[r2SCAN] Sb-doped SiGe (F-43m, 3.7×10²⁰ cm⁻³, 1.56% of Ge sites substituted), periodically doped ordered alloy, neutral impurities, r2SCAN cell parameters from before doping, excluding SOC (remark: the same calculation in HSE06 missed its lab check): height of the Fermi level above the valence band top = 0.909 eV, optical effective mass of electrons m*_opt = 0.334 m_0, Drude plasma frequency = 1.23 eV
[r2SCAN] HfZrO4 (space group Pc), Vac_{O}-Si_{Hf} pair, polar orthorhombic, layer-by-layer Hf/Zr ordering on (001), defect charge +2, O site (nearest neighbors: 2 Hf at 2.04–2.14 Å, 1 Zr at 2.17 Å) (remark: such values missed their lab check): O 1s binding energy shift relative to defect-free bulk in the initial-state approximation (single atom 1.3 Å from the defect centre) = 0.47 eV, O 1s binding energy shift relative to defect-free bulk in the initial-state approximation (single atom 1.7 Å from the defect centre) = 0.83 eV, O 1s binding energy shift relative to defect-free bulk in the initial-state approximation (single atom 1.9 Å from the defect centre) = 0.61 eV, initial-state O 1s ΔBE referenced to the defect-free host (1 atom, distance to defect center 2.8 Å, algebraic minimum over 2 nonequivalent sites at that distance) = -0.16 eV, O 1s BE(defective) − BE(pristine), initial state only, single atom, higher-valued of 2 kinds of site at 2.8 Å from the defect centre = 0.60 eV, O 1s binding energy shift relative to defect-free bulk in the initial-state approximation (single atom 3.0 Å from the defect centre) = 0.30 eV
[r²SCAN+rVV10] epitaxial Al strained to the in-plane lattice of Pt(100), 2 ML thick: electronic work function (EWF) = 4.68 eV, min. distance, first deposited layer to substrate platinum atoms = 2.57 Å, Bader atomic charge averaged over the first layer = 1.43 e, magnitude of the topmost atomic layer's Hirshfeld magnetic moment per atom (spin only) = 0.00 μB
[RPBE-D3//r²SCAN+rVV10] dimethylaluminum chloride on clean InAs(110), adsorbed as the whole molecule, 0.64 per square nanometre (remark: the same calculation in r2SCAN+rVV10 missed its lab check; counts from the monomer, though the vapour can be largely dimers): adsorption energy (negative if bound) = -1.32 eV